Task: estimate the r²SCAN+rVV10 result for ZnSnSb2 (space group P-4m2).
Answer: stiffness coefficient c11 90.6 GPa, stiffness coefficient c12 22.5 GPa, stiffness coefficient c13 38.7 GPa, stiffness coefficient c33 73.6 GPa, stiffness coefficient c44 35.5 GPa and stiffness coefficient c66 18.9 GPa